First-principles data

[ωB97X-D3(BJ)] gaseous SnH2(OH)2⁻, doublet, anion of: dihydridodihydroxotin: largest hydrogen–tin–oxygen bond angle = 161 degrees, bond angle ∠(O–Sn–O) = 86 degrees